First-principles data

formula & symmetry & method & total magnetic moment per atom [μB/atom] \\
\hline
Cs2AgBiI6 & I4/m & r²SCAN+rVV10 & 0.0 \\
Ag$_3$AsCl$_6$ & P2$_1$, #4 & DFT-r2SCAN & 0.0 \\
orthorhombic Cr1 Cs1 O2 & Fdd2 & r²SCAN+U & 0.8 \\
ScAu2Al & Fm-3m & DFT-r2SCAN & 0.0 \\
AlSi4C4N & I-4 & r²SCANh & 0.0 \\
La2PtAuZn2 & Pmc21 & DFT-PBE & 0.0 \\
Li$_2$MnCl$_4$ & Cmmm, #65 & r²SCAN+U+rVV10 & 0.0 \\
Cu$_3$PSe$_3$S & Pmn2$_1$, #31 & r²SCAN+D3 & 0.0 \\
Fe$_2$ThPaN$_4$ & P4/mmm, #123 & DFT-r2SCAN & 0.0 \\
La6CoBi2 & P21/c & DFT-r2SCAN & 0.1 \\
V3Sb2 & R-3m & DFT-PBEsol & 0.0 \\
CsAu$_3$O$_2$ & Cmcm, #63 & r²SCAN+rVV10 & 0.0 \\
BaLaCu2O6 & P4/mmm & DFT-r2SCAN & 0.0 \\
LiCuTe & P6$_3$mc, #186 & r²SCAN+rVV10 & 0.0 \\
PbO & P4/nmm, #129 & DFT-PBE & 0.0 \\
Li$_2$CdSnS$_4$ & I$\bar{4}$, #82 & HSEsol & 0.0 \\
Ni$_3$Sn$_{10}$As$_{10}$ & P3m1, #156 & DFT-r2SCAN & 0.0 \\
NbCoB & I4/mmm, #139 & DFT-r2SCAN & 0.0 \\
Ag$_2$GeTe$_2$ & P$\bar{3}$m1, #164 & DFT-PBE & 0.0 \\
CsCuMnS$_2$ & I$\bar{4}$m2, #119 & DFT-PBE & 0.0 \\
CoC$_4$N$_3$ & C2/m, #12 & r²SCAN+rVV10 & 0.0 \\
Fe4I2Cl13 & P-1 & r²SCAN+rVV10 & 0.0 \\
Ba$_5$SrO$_2$(CO$_4$)$_2$ & P1, #1 & DFT-r2SCAN & 0.0 \\
Cs2CaCeI6 & Fm-3m & r²SCAN+U & 0.2 \\